First-principles data

* Pca2₁ Hf0.25Zr0.75O2, stress-free, one quasi-random Zr24Hf8O64 cell, uniform polarization reversal with oxygen crossing the cation planes, through Pbcm: HSE06 on r²SCAN+rVV10 geometries (remark: not checked against measurements) ΔE_sw (switching barrier) 172.6 meV per formula unit
* wurtzite GaN with Gd on 33.3% of the cation sites, stress-free, one quasi-random Ga32Gd16N48 cell, uniform polarization reversal through the layered hexagonal structure: LDA (remark: not checked against measurements) ΔE_sw (switching barrier) 262.7 meV per formula unit, E_reversed − E_initial (dopants fixed in place) 0.8 meV per formula unit
* wurtzite AlN with 16.7% Mg and 8.33% Ta on the cation sublattice, (0001) film at +1% biaxial strain, one quasi-random Al36Mg8Ta4N48 cell, lowest unconstrained path found for polarization reversal in 48 formula units: GGA-PBEsol (remark: not checked against measurements) ΔE_sw (switching barrier) 74.8 meV per formula unit
* aluminum- and scandium-doped Pca2_1 HfO2 with the two dopants on 6.25% and 6.25% of the cation sites respectively and 3.12% of the O sites vacant for charge compensation, stress-free, one quasi-random Hf28Al2Sc2O62 cell, uniform polarization reversal with the polar and spacer layers swapping roles: GGA-PBEsol (remark: not checked against measurements) ΔE_sw (switching barrier) 43.1 meV per formula unit, E_reversed − E_initial (dopants fixed in place) 30.1 meV per formula unit, half the switched polarization along c 42.5 μC/cm²
* Pca2₁ ZrO2 with 6.25% Ce on the cation sites, (111) film at +3% biaxial strain, one quasi-random Zr30Ce2O64 cell, uniform polarization reversal through the tetragonal structure: r²SCAN (remark: not checked against measurements; probably an upper bound; the tetragonal structure is distorted) ΔE_sw (switching barrier) 6.7 meV per formula unit
* Pca2₁ ZrO2 with 6.25% Ge on the cation sites, (111) film at +1% biaxial strain, one quasi-random Zr30Ge2O64 cell, uniform polarization reversal with oxygen crossing the cation planes, through Pbcm: GGA-PBEsol (remark: not checked against measurements) ΔE_sw (switching barrier) 164.5 meV per formula unit, E_reversed − E_initial (dopants fixed in place) 5.5 meV per formula unit, half the switched polarization along c 77.8 μC/cm²
* polar orthorhombic (Pca21) HfO2 with Sc on 12.5% of the cation sites and F on 6.25% of the anion sites, stress-free, one quasi-random Hf28Sc4O60F4 cell, lowest unconstrained path found for polarization reversal in 32 formula units: HSE06 on r²SCAN+rVV10 geometries (remark: not checked against measurements) ΔE_sw (switching barrier) 57.2 meV per formula unit
* GaN (wurtzite), Sc content 25% of cation sites, (0001) film at +3% biaxial strain, one quasi-random Ga36Sc12N48 cell, lowest unconstrained path found for polarization reversal in 48 formula units: r²SCAN+rVV10 (remark: not checked against measurements) ΔE_sw (switching barrier) 75.1 meV per formula unit
* Pca2₁ HfO2, (001) film at +2% biaxial strain, uniform polarization reversal with the polar and spacer layers swapping roles: RPA@r²SCAN on r²SCAN+rVV10 geometries (remark: not checked against measurements; the path passes a structure below both polar states) ΔE_sw (switching barrier) 35.5 meV per formula unit
* wurtzite Al0.83Sc0.17N with Y on 12.5% of the cation sites, stress-free, one quasi-random Al34Sc8Y6N48 cell, lowest unconstrained path found for polarization reversal in 48 formula units: r²SCAN+rVV10 (remark: not checked against measurements) ΔE_sw (switching barrier) 44.5 meV per formula unit
* polar orthorhombic ZrO2 (space group 29) with cation-site Y at 6.25% and compensating O vacancies on 1.56% of the O sublattice, stress-free, one quasi-random Zr30Y2O63 cell, uniform polarization reversal through the tetragonal structure: HSE06 on r²SCAN+rVV10 geometries (remark: not checked against measurements) ΔE_sw (switching barrier) 30.5 meV per formula unit
* polar orthorhombic Hf0.5Zr0.5O2 (space group 29) with cation-site Mg at 3.12% and compensating O vacancies on 1.56% of the O sublattice, (111) film at -3% biaxial strain, one quasi-random Zr16Hf15MgO63 cell, lowest unconstrained path found for polarization reversal in 32 formula units: GGA-PBEsol (remark: not checked against measurements; the path passes a structure below both polar states) ΔE_sw (switching barrier) 18.1 meV per formula unit
* polar orthorhombic (Pca21) Hf0.5Zr0.5O2 with Al on 6.25% of the cation sites and compensating vacancies on 1.56% of the O sites, (001) film at +2% biaxial strain, one quasi-random Hf15Zr15Al2O63 cell, uniform polarization reversal with oxygen crossing the cation planes, through Pbcm: LDA (remark: not checked against measurements) ΔE_sw (switching barrier) 149.5 meV per formula unit, E_reversed − E_initial (dopants fixed in place) 9.6 meV per formula unit, half the switched polarization along c 72.8 μC/cm²
* wurtzite ZnO with Mg on 50% of the cation sites, (0001) film at -1% biaxial strain, one quasi-random Zn24Mg24O48 cell, lowest unconstrained path found for polarization reversal in 48 formula units: HSE06 on r²SCAN+rVV10 geometries (remark: not checked against measurements) ΔE_sw (switching barrier) 53.2 meV per formula unit
* La/Nb co-substituted Pca2₁ HfO2 (La on 12.5% of cation sites, Nb on 12.5% of cation sites), stress-free, one quasi-random Hf24La4Nb4O64 cell, uniform polarization reversal through the tetragonal structure: LDA (remark: not checked against measurements) ΔE_sw (switching barrier) 28.4 meV per formula unit, E_reversed − E_initial (dopants fixed in place) -8.1 meV per formula unit, half the switched polarization along c 53.5 μC/cm²
* AlN (wurtzite), La content 8.33% of cation sites, (0001) film at 0% biaxial strain, one quasi-random Al44La4N48 cell, lowest unconstrained path found for polarization reversal in 48 formula units: LDA (remark: not checked against measurements) ΔE_sw (switching barrier) 62.9 meV per formula unit
* Al/Ta co-substituted Pca2₁ ZrO2 (Al on 6.25% of cation sites, Ta on 6.25% of cation sites), stress-free, one quasi-random Zr28Al2Ta2O64 cell, uniform polarization reversal with oxygen crossing the cation planes, through Pbcm: GGA-PBEsol (remark: not checked against measurements) ΔE_sw (switching barrier) 128.2 meV per formula unit, E_reversed − E_initial (dopants fixed in place) 2.5 meV per formula unit, half the switched polarization along c 73.6 μC/cm²
* yttrium- and scandium-doped Pca2_1 ZrO2 with the two dopants on 3.12% and 3.12% of the cation sites respectively and 1.56% of the O sites vacant for charge compensation, stress-free, one quasi-random Zr30YScO63 cell, lowest unconstrained path found for polarization reversal in 32 formula units: LDA (remark: not checked against measurements) ΔE_sw (switching barrier) 22.9 meV per formula unit
* AlN (wurtzite), La content 16.7% of cation sites, stress-free, one quasi-random Al40La8N48 cell, uniform polarization reversal through the layered hexagonal structure: LDA (remark: not checked against measurements) ΔE_sw (switching barrier) 284.0 meV per formula unit, E_reversed − E_initial (dopants fixed in place) 10.9 meV per formula unit, half the switched polarization along c 123.1 μC/cm²
* AlN (wurtzite), Sc content 33.3% of cation sites, (0001) film at +2% biaxial strain, one quasi-random Al32Sc16N48 cell, lowest unconstrained path found for polarization reversal in 48 formula units: r²SCAN (remark: not checked against measurements) ΔE_sw (switching barrier) 52.6 meV per formula unit
* P6_3mc ZnO, (0001) film at 0% biaxial strain, uniform polarization reversal through the layered hexagonal structure: r²SCAN (remark: not checked against measurements) ΔE_sw (switching barrier) 249.1 meV per formula unit
* Zn-doped wurtzite Al0.75Sc0.25N with 12.5% cation substitution and compensating N vacancies on 4.17% of N sites, stress-free, one quasi-random Al30Sc12Zn6N46 cell, uniform polarization reversal through the layered hexagonal structure: LDA (remark: not checked against measurements) ΔE_sw (switching barrier) 50.6 meV per formula unit, E_reversed − E_initial (dopants fixed in place) 3.4 meV per formula unit
* polar orthorhombic (Pca21) Hf0.5Zr0.5O2 with Y on 3.12% of the cation sites and Ta on 3.12% of the cation sites, stress-free, one quasi-random Hf15Zr15YTaO64 cell, uniform polarization reversal through the tetragonal structure: LDA (remark: not checked against measurements) ΔE_sw (switching barrier) 52.4 meV per formula unit, E_reversed − E_initial (dopants fixed in place) -1.1 meV per formula unit, half the switched polarization along c 56.3 μC/cm²
* Pca2₁ HfO2 with 6.25% Ti on the cation sites, (111) film at -3% biaxial strain, one quasi-random Hf30Ti2O64 cell, uniform polarization reversal with the polar and spacer layers swapping roles: GGA-PBEsol (remark: not checked against measurements) ΔE_sw (switching barrier) 38.6 meV per formula unit, E_reversed − E_initial (dopants fixed in place) 0.0 meV per formula unit, half the switched polarization along c 61.5 μC/cm²
* Ga/Ta co-substituted Pca2₁ Hf0.5Zr0.5O2 (Ga on 12.5% of cation sites, Ta on 12.5% of cation sites), stress-free, one quasi-random Hf12Zr12Ga4Ta4O64 cell, uniform polarization reversal with the polar and spacer layers swapping roles: r²SCAN+rVV10 (remark: not checked against measurements; another path to the same state is lower) ΔE_sw (switching barrier) 33.2 meV per formula unit
* polar orthorhombic (Pca21) Hf0.5Zr0.5O2 with Pb on 9.38% of the cation sites and compensating vacancies on 4.69% of the O sites, stress-free, one quasi-random Zr15Hf14Pb3O61 cell, uniform polarization reversal with the polar and spacer layers swapping roles: r²SCAN (remark: not checked against measurements) ΔE_sw (switching barrier) 53.9 meV per formula unit, E_reversed − E_initial (dopants fixed in place) 47.3 meV per formula unit, half the switched polarization along c 39.1 μC/cm²
* polar orthorhombic HfO2 (space group 29) with cation-site Ca at 3.12% and compensating O vacancies on 1.56% of the O sublattice, (111) film at +2% biaxial strain, one quasi-random Hf31CaO63 cell, uniform polarization reversal with oxygen crossing the cation planes, through Pbcm: r²SCAN (remark: not checked against measurements) ΔE_sw (switching barrier) 179.6 meV per formula unit, E_reversed − E_initial (dopants fixed in place) -2.0 meV per formula unit, half the switched polarization along c 71.6 μC/cm²
* polar orthorhombic Hf0.5Zr0.5O2 (space group 29) with cation-site La at 6.25% and compensating O vacancies on 1.56% of the O sublattice, (111) film at -2% biaxial strain, one quasi-random Hf15Zr15La2O63 cell, uniform polarization reversal through the tetragonal structure: LDA (remark: not checked against measurements) ΔE_sw (switching barrier) 53.6 meV per formula unit, E_reversed − E_initial (dopants fixed in place) 47.4 meV per formula unit, half the switched polarization along c 50.3 μC/cm²
* wurtzite AlN with Zn on 8.33% of the cation sites and Si on 8.33% of the cation sites, stress-free, one quasi-random Al40Zn4Si4N48 cell, lowest unconstrained path found for polarization reversal in 48 formula units: LDA (remark: not checked against measurements) ΔE_sw (switching barrier) 90.5 meV per formula unit
* wurtzite AlN with 4.17% Mg and 2.08% Ta on the cation sublattice, stress-free, one quasi-random Al45Mg2TaN48 cell, lowest unconstrained path found for polarization reversal in 48 formula units: r²SCAN+rVV10 (remark: not checked against measurements) ΔE_sw (switching barrier) 88.7 meV per formula unit
* Pca2₁ Hf0.5Zr0.5O2, (111) film at +3% biaxial strain, one quasi-random Hf16Zr16O64 cell, uniform polarization reversal with oxygen crossing the cation planes, through Pbcm: GGA-PBEsol (remark: not checked against measurements) ΔE_sw (switching barrier) 177.2 meV per formula unit, half the switched polarization along c 73.9 μC/cm²
* Pca2₁ ZrO2 with 6.25% Ti on the cation sites, (111) film at +2% biaxial strain, one quasi-random Zr30Ti2O64 cell, uniform polarization reversal through the tetragonal structure: r²SCAN (remark: not checked against measurements) ΔE_sw (switching barrier) 29.8 meV per formula unit, E_reversed − E_initial (dopants fixed in place) 10.0 meV per formula unit, half the switched polarization along c 41.1 μC/cm²